First-principles data

formula & space group & functional & result & observed \\
\hline
MgSe$_4$Tm$_2$ spinel & - & HSEsol & density 6.07 g/cm³; energy above the convex hull of competing phases 5 meV/atom & - \\
MnO & I-4m2 & DFT-PBE & density 4.65 g/cm³; energy above the convex hull of competing phases 24 meV/atom; atomisation energy per atom 4.90 eV atom⁻¹; total DOS at the Fermi energy 0.04 per eV per atom & MnO (Fm-3m): cohesive energy 915.1 kJ/mol (298.15 K, atomisation enthalpy at 298 K); MnO (manganosite, periclase group, Fm-3m): density 5.365 g/cm³ \\